Within optB88-vdW//r²SCAN+rVV10, MoCl5 adsorbed on a full inhibitor layer of (dimethylamino)trimethylsilane (bound by SiMe3(NMe2) → SiC5H14N* + ½ H2; 2.0 per nm²), less one molecule per cell, on bare (110) face of tungsten (1.48 nm² cell) (remark: not checked against measurements) is found to have an energy of molecular adsorption, with negative values meaning bound of -6.77 eV.